When NaCuZnSnS4 (space group I-4) is calculated with r2SCAN, the K0 is 58 GPa. We ran r2SCAN on LaY2B6 (space group R-3m) and found that its K0 is 129 GPa. When ordered Ga0.875Al0.125P0.5As0.5 (space group R3m) is calculated with PBEsol, the K0 is 77 GPa. When AgAu9Cu2 (space group Cmmm) is calculated with EAM (force field), the K0 is 159 GPa. When Cd6Se5Te (space group P31m) is calculated with PBEsol, the K0 is 51 GPa. We ran PBEsol on Co4Ni4Pt5 (space group I4/m) and found that its K0 is 246 GPa. We ran PET-OMat-S (machine-learned potential) on Be2Zn2Te3S (space group Cm) and found that its K0 is 53 GPa. When Sr2NiGe (space group R3m) is calculated with MACE-MPA-0 (machine-learned potential), the K0 is 29 GPa.